HfVO4 in I-4m2, on the lattice of TiVO4 | r²SCAN | N(E) within ~0.2 eV of E<sub>F</sub> 0.417 states/eV per atom | electron spin polarization in an energy window around E<sub>F</sub> 99.61 % | maximum site-projected spin moment 1.022 μB
NbSe<sub>2</sub>, nanosheet | GGA-PBEsol | N(E) within ~0.2 eV of E<sub>F</sub> 0.899 states/eV per atom
AuNi<sub>3</sub> in R-3m, +2.25% shear, axes [1-100] and [11-20] | GGA-PBEsol | N(E) within ~0.2 eV of E<sub>F</sub> 1.502 states/eV per atom | ⟨v<sub>F</sub>⟩ 2.308 10⁵ m/s | electron spin polarization in an energy window around E<sub>F</sub> -75.44 % | maximum site-projected spin moment 0.665 μB | strain-induced change in total energy 1.460 meV per atom | shear stress 1.682 GPa
ordered NiGe<sub>0.25</sub>Si<sub>0.75</sub> in R3, under uniaxial strain of +2.4% in the [1-100] direction | WC | N(E) within ~0.2 eV of E<sub>F</sub> 0.338 states/eV per atom